compound, system, functional, remark, Bader effective charge of krypton [e], maximum atomic displacement of the glass [Å], strain energy stored in the glass [eV]
vitreous GeS2, "one Kr atom, at rest in the deepest energy well of a single cell, centered 3.81 Å from the closest atom of the undisturbed matrix, with a closest contact of 3.82 Å between Kr and S", r2SCAN+rVV10, a learned potential made the glass, -0.01, 0.04, 0.00
vitreous Nb2O5, "one Kr atom, at rest in the deepest energy well of a single cell, centered 2.92 Å from the closest atom of the undisturbed matrix, with a closest contact of 3.17 Å between Kr and O", r2SCAN+rVV10, a learned potential made the glass; bonds of the glass change, 0.02, 0.48, 0.04